DFT results

r2SCAN predicts that ZrTiTa2N4 in Pmm2, no. 25 has a density of states N(E) averaged over approximately EF ± 0.4 eV of 0.357 states/eV per atom.

r2SCAN predicts that BaAuZn2Si in I4mm, no. 107 has a density of states N(E) averaged over approximately EF ± 0.4 eV of 0.359 states/eV per atom.

r²SCAN+SOC predicts that Si substituting for Sb (8-fold site) in CaZn2Sb2 in Amm2, no. 38 (1 in every 12 substituted) has a density of states N(E) averaged over approximately EF ± 0.4 eV of 0.191 states/eV per atom.

LDA predicts that CaPtN in P42/mmc, no. 131 has a density of states N(E) averaged over approximately EF ± 0.4 eV of 0.305 states/eV per atom.

MS1 gives Pd8GaGe2 in Immm, no. 71 a density of states N(E) averaged over approximately EF ± 0.4 eV of 0.375 states/eV per atom.

SOGGA predicts that Cu substituting for Mn in V3CrMn in C2/c, no. 15 (1 in every 6 substituted) has a density of states N(E) averaged over approximately EF ± 0.4 eV of 0.784 states/eV per atom.

PBEsol gives Pd substituting for Pt (site 1 of 2) in D024 TiPt3 (1 in every 24 substituted) a density of states N(E) averaged over approximately EF ± 0.4 eV of 0.540 states/eV per atom.

SOGGA predicts that W substituting for Mo in V2MoSe6 in P-1, no. 2 (1 in every 4 substituted) has a density of states N(E) averaged over approximately EF ± 0.4 eV of 0.456 states/eV per atom.

LDA gives SnGe8Si in R3m, no. 160 a density of states N(E) averaged over approximately EF ± 0.4 eV of 0.058 states/eV per atom.

PBEsol gives a neutral Fe-on-Ni antisite (site 4 of 4) in MnFePd2Ni4 in Pmm2, no. 25 (calculated in a cell of 32 atoms) a density of states N(E) averaged over approximately EF ± 0.4 eV of 0.899 states/eV per atom, a spin polarization near the Fermi level of -23.15 %, a total magnetic moment per cell of 40.39 Bohr magnetons and a largest atomic spin magnetic moment of 3.364 Bohr magnetons.

PBEsol predicts that a neutral vacant W site (next to 4 Ta and 4 W) in TiTaW2 in F-43m, no. 216 (calculated in a cell of 32 atoms) has a density of states N(E) averaged over approximately EF ± 0.4 eV of 1.016 states/eV per atom.

PBEsol gives a sheet of MnAsS4 a density of states N(E) averaged over approximately EF ± 0.4 eV of 0.284 states/eV per atom, a spin polarization near the Fermi level of -49.56 % and a largest atomic spin magnetic moment of 2.219 Bohr magnetons.